{"formula": "Rb4ZnSb2", "sg": "R-3m", "xc": "HSE06 hybrid DFT", "density [g/cm³]": 3.187, "mean distance to the nearest neighbour [Å]": 3.209, "lattice constant a [Å]": 6.291, "lattice constant c [Å]": 29.68, "mean distance from the Rb site to its first shell of neighbours [Å]": 3.824}
{"formula": "Ba2S3", "sg": "P-1", "xc": "DFT (PBEsol)", "density [g/cm³]": 4.290, "mean distance to the nearest neighbour [Å]": 2.707, "lattice constant a [Å]": 4.849, "lattice constant b [Å]": 4.875, "lattice constant c [Å]": 6.359, "mean distance from S to its nearest neighbour [Å]": 2.466, "lab value": "Ba2S3 (I41md): density 4.13 g/cm³ (single crystal, X-ray density, X-ray diffraction)"}
{"formula": "Sr2MgPbS4", "sg": "P2/m", "xc": "r2SCAN meta-GGA", "density [g/cm³]": 4.442, "mean distance to the nearest neighbour [Å]": 2.852, "lattice constant a [Å]": 7.104, "lattice constant b [Å]": 4.138, "lattice constant c [Å]": 7.213, "β of the conventional cell [°]": 109.4}
{"formula": "BiSbNb2O8", "sg": "P-1", "xc": "r2SCAN meta-GGA", "density [g/cm³]": 6.426, "mean distance to the nearest neighbour [Å]": 1.937, "lattice constant a [Å]": 5.520, "lattice constant b [Å]": 7.659, "lattice constant c [Å]": 8.085, "mean distance from Bi to its 6 nearest neighbours [Å]": 2.412}
{"formula": "CsTlAg2Br3Cl", "sg": "P1", "xc": "r2SCAN meta-GGA", "density [g/cm³]": 4.921, "mean distance to the nearest neighbour [Å]": 2.664, "lattice constant a [Å]": 6.777, "lattice constant b [Å]": 7.060, "lattice constant c [Å]": 7.279, "mean distance from Ag to its 2 nearest neighbours [Å]": 2.475}
{"formula": "Ta2NbIrNi2", "sg": "I4mm", "xc": "r2SCAN meta-GGA", "density [g/cm³]": 14.38, "mean distance to the nearest neighbour [Å]": 2.702, "lattice constant a [Å]": 3.969, "lattice constant c [Å]": 22.41, "mean distance from Nb to its 12 nearest neighbours [Å]": 2.750, "mean distance from Ta to its 12 nearest neighbours [Å]": 2.754}
{"formula": "Mn2PtB2", "sg": "Cmmm", "xc": "r2SCAN meta-GGA", "density [g/cm³]": 10.33, "mean distance to the nearest neighbour [Å]": 2.069, "lattice constant a [Å]": 2.962, "lattice constant b [Å]": 10.99, "lattice constant c [Å]": 3.226, "mean distance from the Pt site to its 2 nearest neighbours [Å]": 2.270}
{"formula": "Pd3O8", "sg": "R-3", "xc": "r2SCAN meta-GGA", "density [g/cm³]": 6.141, "mean distance to the nearest neighbour [Å]": 1.644, "lattice constant a [Å]": 6.705, "lattice constant c [Å]": 9.319, "mean distance from the Pd site to its 6 nearest neighbours [Å]": 2.093}
{"formula": "MoAl", "sg": "P4/nmm", "xc": "r2SCAN meta-GGA", "density [g/cm³]": 6.703, "mean distance to the nearest neighbour [Å]": 2.687, "lattice constant a [Å]": 3.214, "lattice constant c [Å]": 5.896, "mean distance from the Mo site to its 14 nearest neighbours [Å]": 2.878}
{"formula": "ZrHfN2", "sg": "Pmma", "xc": "r2SCAN meta-GGA", "density [g/cm³]": 10.44, "mean distance to the nearest neighbour [Å]": 2.280, "lattice constant a [Å]": 5.459, "lattice constant b [Å]": 3.164, "lattice constant c [Å]": 5.481, "mean distance from the Hf site to its 6 nearest neighbours [Å]": 2.280}
{"formula": "KCuCl2", "sg": "I-42d", "xc": "HSE06 hybrid DFT", "density [g/cm³]": 2.821, "mean distance to the nearest neighbour [Å]": 2.554, "lattice constant a [Å]": 7.099, "lattice constant c [Å]": 8.108, "mean distance from the Cl site to its 2 nearest neighbours [Å]": 2.364}
{"formula": "AgMg2BO4", "sg": "I-42m", "xc": "r2SCAN meta-GGA", "density [g/cm³]": 4.588, "mean distance to the nearest neighbour [Å]": 1.724, "lattice constant a [Å]": 4.747, "lattice constant c [Å]": 7.428, "mean distance from the Mg site to its 4 nearest neighbours [Å]": 1.996}
{"formula": "P2OS2", "sg": "Cmc21", "xc": "r²SCAN+D3(BJ)", "density [g/cm³]": 2.358, "mean distance to the nearest neighbour [Å]": 1.908, "lattice constant a [Å]": 3.204, "lattice constant b [Å]": 15.81, "lattice constant c [Å]": 7.901, "mean distance from the P site to its first shell of neighbours [Å]": 2.290}
{"formula": "HfVPt2", "sg": "Imma", "xc": "r2SCAN meta-GGA", "density [g/cm³]": 15.64, "mean distance to the nearest neighbour [Å]": 2.643, "lattice constant a [Å]": 4.734, "lattice constant b [Å]": 4.750, "lattice constant c [Å]": 11.70, "mean distance from Hf to its 10 nearest neighbours [Å]": 2.842}
{"formula": "SrO2", "sg": "Pa-3", "xc": "r2SCAN meta-GGA", "density [g/cm³]": 4.144, "mean distance to the nearest neighbour [Å]": 1.845, "lattice constant a [Å]": 5.766, "mean distance from the Sr site to its 6 nearest neighbours [Å]": 2.525, "lab value": "SrO2 (tetragonal, I4/mmm): density 4.78 g/cm³ (298 K)"}
{"formula": "MoCuAl", "sg": "Imma", "xc": "r2SCAN meta-GGA", "density [g/cm³]": 7.674, "mean distance to the nearest neighbour [Å]": 2.534, "lattice constant a [Å]": 4.770, "lattice constant b [Å]": 4.990, "lattice constant c [Å]": 6.781, "mean distance from the Mo site to its 16 nearest neighbours [Å]": 2.877}